DFT results

We ran r²SCAN on tetragonal ordered Hf0.75Ti0.25Pd3 (space group P4/mmm, no. 123) and found that its heat of formation is -0.81 eV atom⁻¹.
We ran r²SCAN on tetragonal CuScTeO6 (space group P4_2nm, no. 102) and found that its heat of formation is -1.69 eV atom⁻¹.
When monoclinic CaAg2Ga3 (space group C2/m, no. 12) is calculated with r²SCAN, the heat of formation is -0.22 eV atom⁻¹.
When LaTa2Ni9 (space group R-3m) is calculated with r²SCAN, the heat of formation is -0.21 eV atom⁻¹.
When tetragonal La2ZnAl7 (space group P4mm, no. 99) is calculated with r²SCAN, the heat of formation is -0.43 eV atom⁻¹.
We ran r2SCAN+rVV10 on C6H17Ag2N3O5S2 (space group P21) and found that its heat of formation is -0.49 eV atom⁻¹.
We ran r²SCAN on tetragonal Sc5Mg2Ir2Au (space group P4/mbm, no. 127) and found that its heat of formation is -0.63 eV atom⁻¹.
When NaPuBr6 (space group R-3) is calculated with r2SCAN+rVV10, the heat of formation is -1.37 eV atom⁻¹.
We ran r²SCAN on AgZnGa (space group I4mm) and found that its heat of formation is 0.04 eV atom⁻¹.
When tetragonal LuNbOs2 (space group P4/mmm, no. 123) is calculated with r²SCAN, the heat of formation is -0.39 eV atom⁻¹.
We ran r²SCAN on monoclinic Sr2LaIrO6 (space group C2/m, no. 12) and found that its heat of formation is -2.50 eV atom⁻¹.
When orthorhombic Na5CoO4 (space group Pbca, no. 61) is calculated with r2SCAN+U, the heat of formation is -1.47 eV atom⁻¹.